gas-phase dissociation VCl3(SMe) → VCl2(SMe) + Cl / B2GP-PLYP-D3(BJ)//ωB97X-D3(BJ) (remark: not checked against measurements) / bond dissociation energy at 0 K 3.78 eV
gas-phase dissociation ZnMe2(NHMe2) → ZnMe2 + HNMe2 / B2GP-PLYP-D3(BJ)//ωB97X-D3(BJ) (remark: not checked against measurements) / bond dissociation energy at 0 K 0.39 eV
TaOCl2 + Cl channel of gas-phase TaOCl3 dissociation / CCSD(T)//ωB97X-D3(BJ) (remark: not checked against measurements) / bond dissociation energy at 0 K 4.83 eV
gas-phase dissociation Ir(EtCp)(C2H4)2 → Ir(EtCp)(C2H4) + C2H4 / B2GP-PLYP-D3(BJ)//ωB97X-D3(BJ) (remark: not checked against measurements) / bond dissociation energy at 0 K 2.21 eV
the gas-phase dissociation W(PF3) → W + PF3 / B2GP-PLYP-D3(BJ)//ωB97X-D3(BJ) (remark: not checked against measurements; includes a large, rough spin-orbit shift; a ground state's spin is unsure) / bond dissociation energy at 0 K 1.16 eV
SnH2 + H channel of gas-phase SnH3 dissociation / CCSD(T)//ωB97X-D3(BJ) (remark: not checked against measurements) / bond dissociation energy at 0 K 2.01 eV
the gas-phase dissociation Te(tBu)2 → Te(tBu) + tBu / PBE0-D3(BJ)//ωB97X-D3(BJ) (remark: not checked against measurements) / bond dissociation energy at 0 K 1.82 eV
TiI2 + O channel of gas-phase TiOI2 dissociation / CCSD(T)//ωB97X-D3(BJ) (remark: not checked against measurements; some of this molecule's thresholds have a large triples correction) / bond dissociation energy at 0 K 6.79 eV
gas-phase dissociation SnH(OMe)3 → SnH(OMe)2 + OCH3 / r2SCAN-D4//ωB97X-D3(BJ) (remark: not checked against measurements) / bond dissociation energy at 0 K 2.95 eV
the gas-phase dissociation PH2(NMe2) → PH2 + NMe2 / r2SCAN-D4//ωB97X-D3(BJ) (remark: not checked against measurements) / bond dissociation energy at 0 K 2.47 eV
RuO + Br channel of gas-phase RuOBr dissociation / B2GP-PLYP-D3(BJ)//ωB97X-D3(BJ) (remark: not checked against measurements; a ground state's spin is unsure) / bond dissociation energy at 0 K 3.10 eV
unimolecular gas-phase decomposition of SnF(OH)2 to SnF(OH) + OH / PBE0-D3(BJ)//ωB97X-D3(BJ) (remark: not checked against measurements) / bond dissociation energy at 0 K 1.67 eV
gas-phase dissociation SiEtCl3 → SiCl3 + C2H5 / r2SCAN-D4//ωB97X-D3(BJ) (remark: not checked against measurements) / bond dissociation energy at 0 K 3.50 eV
reaction CoCl(g) → Co(g) + Cl(g) / CCSD(T)//ωB97X-D3(BJ) (remark: not checked against measurements; spin-contaminated) / bond dissociation energy at 0 K 3.95 eV
SiO + Cl channel of gas-phase SiOCl dissociation / CCSD(T)//ωB97X-D3(BJ) (remark: not checked against measurements) / bond dissociation energy at 0 K 1.76 eV
gas-phase dissociation ZnCl(hmds) → Zn(hmds) + Cl, hmds: bis(trimethylsilyl)amido / ωB97M-V//ωB97X-D3(BJ) (remark: not checked against measurements) / bond dissociation energy at 0 K 4.65 eV
gas-phase dissociation GaHMeCl → GaHCl + CH3 / r2SCAN-D4//ωB97X-D3(BJ) (remark: not checked against measurements) / bond dissociation energy at 0 K 2.94 eV
Mg(SiH3) + Cl channel of gas-phase Mg(SiH3)Cl dissociation / CCSD(T)//ωB97X-D3(BJ) (remark: not checked against measurements) / bond dissociation energy at 0 K 4.87 eV
gas-phase dissociation GaH2(NEtMe) → GaH(NEtMe) + H / B2GP-PLYP-D3(BJ)//ωB97X-D3(BJ) (remark: not checked against measurements) / bond dissociation energy at 0 K 3.41 eV
LuCl + O channel of gas-phase LuOCl dissociation / r2SCAN-D4//ωB97X-D3(BJ) (remark: not checked against measurements) / bond dissociation energy at 0 K 6.12 eV
the gas-phase dissociation i-C3F7CN → i-C3F7 + CN, parent molecule: heptafluoroisobutyronitrile / ωB97M-V//ωB97X-D3(BJ) (remark: not checked against measurements) / bond dissociation energy at 0 K 4.91 eV
gas-phase dissociation WOCl4(NHMe2) → WOCl3(NHMe2) + Cl / ωB97M-V//ωB97X-D3(BJ) (remark: not checked against measurements) / bond dissociation energy at 0 K 2.18 eV
HfF + O channel of gas-phase HfOF dissociation / B2GP-PLYP-D3(BJ)//ωB97X-D3(BJ) (remark: not checked against measurements) / bond dissociation energy at 0 K 7.39 eV
MoCl(CO)2 + Cl channel of gas-phase MoCl2(CO)2 dissociation / ωB97M-V//ωB97X-D3(BJ) (remark: not checked against measurements; a ground state's spin is unsure) / bond dissociation energy at 0 K 3.99 eV